Simulation summary

Formula, System, Theory, Remark, a-axis lattice parameter [Å], b-axis lattice parameter [Å], Cell length c [Å]
polar Pca2₁ phase of Hf₀.₅Zr₀.₅O₂ with 6.25 cat.% Y and F on 3.12% of anion sites, "fully relaxed, single Hf₁₅Zr₁₅Y₂O₆₂F₂ SQS", r2SCAN, not checked against measurements, 5.284, 5.069, 5.104